{"compound": "Cu2Zn5BeAl2Se4S6", "space_group": "C222", "method": "HSE", "theoretical least direct gap [eV]": 2.88, "density [g/cm³]": 4.25, "energy above competing phases [meV/atom]": 28}
{"compound": "PbGeO4(211) surface", "space_group": "#88", "method": "r²SCAN", "surface energy [J/m2]": 0.99}
{"compound": "CsKAgSeCl", "space_group": "#36", "method": "r2SCAN+rVV10", "volume [Å³/atom]": 32.0}
{"compound": "Mn8Pt7Be", "space_group": "I4/mmm", "method": "r²SCAN", "energy of formation [eV/atom]": -0.64}
{"compound": "TbPt2Sn", "space_group": "#194", "method": "r²SCAN", "energy of formation [eV/atom]": -1.09}
{"compound": "Co4Ni4PtAl", "space_group": "#65", "method": "r²SCAN", "energy of formation [eV/atom]": -0.21}
{"compound": "WMoO6", "space_group": "#31", "method": "DD-RSH-CAM with spin-orbit coupling", "theoretical band gap [eV]": 3.51}
{"compound": "CsGa3Th3Te3", "space_group": "#12", "method": "r2SCAN+rVV10", "density [g/cm³]": 7.15, "energy above competing phases [meV/atom]": 7, "cohesive energy [eV/atom]": 4.77, "states at Fermi level [per eV per atom]": 0.20}